1. rhombohedral manganese titanium nitride MnTiN₂ in R-3m: DFT-r2SCAN modulus of rigidity 132 GPa, Young's modulus E 329 GPa
2. tetragonal MoZnGa₂Al₁₂Sb₁₆ in I-42m: r2SCAN+rVV10 ρ 4.59 g/cm3, energy above the lowest-energy combination of other phases 85 meV/atom, cohesive energy 3.35 eV/atom
3. orthorhombic lithium iridium germanide LiIr₃Ge₂ in Pnma: DFT-r2SCAN theoretical band-gap energy 0.0 eV
4. rhombohedral In₂SeS₂ in R-3m: r2SCAN+rVV10 ρ 5.31 g/cm3, energy above the lowest-energy combination of other phases 32 meV/atom, cohesive energy 3.54 eV/atom
5. monoclinic NiGe(OH)₆ in P2₁: r2SCAN+U bulk elastic modulus 85 GPa
6. tetragonal Ti₂Os intermetallic in I4/mmm: DFT-r2SCAN magnetization M 0.0 μB per atom
7. orthorhombic tantalum iridium germanide TaIrGe(112) surface in Pnma: DFT-r2SCAN γ_surf 1.8 J/m^2
8. trigonal Ni₂₆Rh₂Pd₆Pt₄₃Zn in P3: DFT-r2SCAN (remark: the magnetic order is undecided) magnetization M 0.0 μB per atom
9. orthorhombic BaAlON in Cmce: DFT-HSE06 theoretical direct gap Eg^dir 3.11 eV
10. tetragonal sodium nickel germanide NaNi₂Ge₂(104) surface in I4/mmm, NM calculation: DFT-r2SCAN γ_surf 0.9 J/m^2
11. monoclinic aluminum niobium chloride AlNbCl₈ in C2/m: r2SCAN+rVV10 ρ 2.53 g/cm3, energy above the lowest-energy combination of other phases 19 meV/atom, cohesive energy 3.77 eV/atom
12. Sm6MoO12 in R-3: DFT-HSE06 (remark: 4f levels left out) theoretical direct gap Eg^dir 3.53 eV